Computed values

Ga dangling bond with three N back-bonds and added NH2 near the SiO2 interface on the polar faces of Al0.25Ga0.75N, in the Al0.25Ga0.75N layer, 0.6 Å from its metal-polar (0001) boundary with SiO2 (interface 1) | TASK (remark: one site in one model; shallow levels aren't counted; a lower structure may be missing; the passivant also bonds to other atoms; its depth differs with its charge) | stable charge state q at EF = EV (Al0.25Ga0.75N): 2 e | q(EF = E_CBM), Al0.25Ga0.75N: 0.00 e